Calculated properties

compound, system, functional, "core-level Ru 3d5/2 binding energy (from the Fermi level, calibrated to one measured line) [eV]", core-level Ru 3d5/2 binding-energy shift (relative to the substrate's own line) [eV]
bare Ru(101̄0) surface, surface Ru atom (bonded to 12 Ru; 2.2 Å below the surface's top heavy atom; one of 8 alike), RPBE ΔSCF on r2SCAN+rVV10 geometries, 280.14, 0.14